Simulation summary

Q: What does r2SCAN on r2SCAN+rVV10 geometries give for a free-standing (001) slab of tetragonal (P42/nmc) HfO2 with 6 cation layers (Miller indices referred to a 3.6 × 3.6 × 5.2 Å cell, under +3% biaxial strain, clean surfaces, symmetry-constrained) (remark: not checked against measurements)?
A: The energy of the equally strained parent crystal relative to the unstrained bulk monoclinic (P21/c) phase is 243.6 meV per cation.

Task: estimate the PBEsol on r2SCAN+rVV10 geometries result for a free-standing (110) slab of tetragonal (P42/nmc) Hf0.5Zr0.5O2 with 6 cation layers (indexed on a 3.6 × 3.6 × 5.2 Å cell, Hf and Zr in alternate planes, at +3% biaxial strain, bare, held to its symmetry) (remark: not checked against measurements).
Answer: energy of the equally strained parent crystal relative to the unstrained bulk monoclinic (P21/c) phase 185.8 meV per cation